Simulation summary

Within ωB97X, BiTeO3I (P2_1/c) is found to have a calculated largest energy gap near the Fermi level of 7.804 eV and a calculated gap between the highest occupied and lowest unoccupied levels of 7.804 eV.
GaB2NAs2 (P3m1) was studied in HSE12s, where its calculated largest energy gap near the Fermi level equals 0.896 eV and its calculated gap between the highest occupied and lowest unoccupied levels equals 0.896 eV.
The (010) surface of Ti3MoSi4 (Cmc21) (9.9 Å film) was studied in PBEsol, where its E_vac − EF equals 4.26 eV.
Mo4V6TiHf3 (Cm) was studied in PBEsol, where its density of states N(E) averaged over approximately EF ± 0.4 eV equals 1.325 states/eV per atom and its Ti2V3Mo2–Hf2V3Mo2 mixing energy (R-3m endmembers as reference) equals 1.293 meV/atom.
MnCo2Ge (I4/mmm) was studied in PBEsol, where its density of states N(E) averaged over approximately EF ± 0.4 eV equals 0.400 states/eV per atom, its spin polarization near EF equals 62.59 %, its arithmetic mean of the Voigt and Reuss shear moduli equals 103.1 GPa, its Hill-averaged Young's modulus equals 268.4 GPa, its elastic tensor component C11 equals 391.5 GPa and its elastic tensor component C12 equals 102.5 GPa.
The neutral Se vacancy (site 2 of 7) in W3NbSSe7 (Pm) (supercell size: 24 atoms) was studied in r2SCAN+rVV10, where its density of states N(E) averaged over approximately EF ± 0.4 eV equals 0.372 states/eV per atom.
the Cu3Rh3Ir(0001) surface (P6_3/m) (t_film = 4.3 Å) was studied in optB88-vdW, where its E_vac − EF equals 5.25 eV.
A Cd dopant on an Al site (next to 6 Al, 3 Co, 2 Rh and 3 Ru) in Al3CoRhRu (P3m1) (1/18 substitution) was studied in HSE06, where its substitution energy equals 3.22 eV.
BiSn2Zn (R3m) was studied in PET-MAD-S 1.6 (machine-learned potential), where its mean atomic volume equals 27.1 A^3/atom.
SnGaMg2Sr2 (Pmc2_1) was studied in HSE06 (remark: doubtful: it includes the strain energy of another functional's geometry), where its E_f equals -0.47 eV per atom.
A neutral Te self-interstitial in V2Te3 (R-3c) (supercell size: 30 atoms) was studied in PBEsol, where its density of states N(E) averaged over approximately EF ± 0.4 eV equals 0.737 states/eV per atom, its spin polarization near EF equals -0.46 %, its total spin moment ms of the cell equals 0.285 μB and its largest local spin magnetic moment μ_spin equals 1.988 μB.
Within r2SCAN, RhSrGe2Si (I4mm) is found to have a lattice parameter along the a axis of 4.421 Å and a c-axis length of 9.945 Å.